{"formula": "Nb4NiGa", "sg": "P4/mcc, tetragonal", "xc": "DFT-r2SCAN", "density of electronic states g(E) within roughly 0.4 eV on either side of the Fermi level [states/eV per atom]": 0.792}
{"formula": "WMo2SSe5", "sg": "Cm, monoclinic", "xc": "rev-vdW-DF2", "remark": "doubtful", "average electron effective mass [m₀]": 0.59}
{"formula": "Ga7AlN5P3", "sg": "Pm, monoclinic", "case": "neutral native N interstitial (N_i), 32-atom supercell, referenced to the pure elements", "xc": "DFT-HSE06", "remark": "doubtful: it includes the strain energy of another functional's geometry", "defect formation energy [eV]": 2.53}
{"formula": "Ta2CrWN2", "sg": "P4mm, tetragonal", "xc": "MACE-MPA-0 (machine-learned potential)", "elastic Debye temperature θD [K]": 404.6}
{"formula": "(11-20) Ba6Pd2Zn surface", "sg": "P-31m, trigonal", "case": "15.7 Å thick layer", "xc": "DFT-r2SCAN", "E_surf [J m⁻²]": 0.47}
{"formula": "manganese mononitride (MnN)", "sg": "I4/m, tetragonal", "case": "(100) surface, 11.1 Å thick layer", "xc": "DFT-r2SCAN", "remark": "doubtful", "electron work function [eV]": 4.13}
{"formula": "Zr4PdAu", "sg": "P4/mmm, tetragonal", "xc": "HISS", "mean atomic volume [Å3/atom]": 20.6}
{"formula": "Zr5S8", "sg": "C2/m, monoclinic", "case": "neutral Zr-site vacancy (V_Zr) (site 2 of 3), 26-atom host supercell, Zr-rich regime", "xc": "PET-MAD-S 1.6 (machine-learned potential)", "defect formation energy [eV]": 3.72}
{"formula": "Fe2CrCSn", "sg": "P4/mmm, tetragonal", "case": "Cr-site Mn (Mn_Cr), x_Mn = 25%", "xc": "BEEF-vdW", "density of electronic states g(E) within roughly 0.4 eV on either side of the Fermi level [states/eV per atom]": 0.840, "DOS spin polarization near EF [%]": -25.78, "total magnetic moment per cell [μ_B]": 14.61, "maximum site-projected spin moment [μ_B]": 1.633}
{"formula": "RuCuPt3Al2", "sg": "I4mm, tetragonal", "xc": "DFT-HSE06", "density of electronic states g(E) within roughly 0.4 eV on either side of the Fermi level [states/eV per atom]": 0.441}
{"formula": "BeCdZn2S4", "sg": "R3m, rhombohedral", "case": "neutral Cu in an interstitial position (Cu_i), 32-atom supercell, referenced to the pure elements", "xc": "DFT-r2SCAN", "defect formation energy [eV]": 2.79}
{"formula": "NbV2S6", "sg": "Cm, monoclinic", "xc": "rVV10", "density of electronic states g(E) within roughly 0.4 eV on either side of the Fermi level [states/eV per atom]": 0.452, "DOS spin polarization near EF [%]": -36.31, "GH [GPa]": 26.12, "isotropic Young's modulus in the Voigt–Reuss–Hill (VRH) scheme [GPa]": 66.69, "maximum zone-centre vibrational frequency of the computational cell [cm⁻¹]": 378.8, "maximum site-projected spin moment [μ_B]": 0.922}
{"formula": "CsTlTe", "sg": "P3m1, trigonal", "xc": "DFT (LDA)", "remark": "without LO-TO splitting", "highest phonon wavenumber at q = 0 (without LO–TO splitting) [cm⁻¹]": 98}
{"formula": "(11-20) ordered ScAs0.5Sb0.5 surface", "sg": "R-3m, rhombohedral", "case": "3.9 Å thick layer", "xc": "DFT-r2SCAN", "avg. NN distance rNN [Å]": 2.644, "vertical distance between the film's topmost and bottommost nuclei [Å]": 2.758, "minimum distance between any two atoms [Å]": 2.584}
{"formula": "Ga3B5In4P8As4", "sg": "C2", "xc": "DFT-r2SCAN", "mixing enthalpy with respect to Pmm2 Ga2InP2As and Pmm2 B2InP2As [meV/atom]": 38.25}
{"formula": "BaAg3Sb2", "sg": "C2/m", "xc": "DFT-r2SCAN", "mean atomic volume [Å3/atom]": 26.1}